Computed values

Crystal, Theory, Triplet level above the ground state [eV]
"hBN with C on B(0,-1) B(1,-1) B(1,1) N(0,-2) N(0,0) N(1,0) at (−1, −1)% strain", ΔSCF with r2SCAN, 1.53